Simulation summary

Formula	Symmetry	System	Functional	Remark	Result
ScRhF6	R-3	O on F's site	r2SCAN with HSE06 band edges	-	(0/-1) level relative to the valence band maximum 2.69 eV; (0/-1) level's depth below the conduction band minimum 1.63 eV
ZnZrNb₂O₈	P2, monoclinic	Al_Zn center	HSE06	further charges may be stable	(+1/0) level relative to the valence band maximum 4.13 eV; (+1/0) level's depth below the conduction band minimum 0.72 eV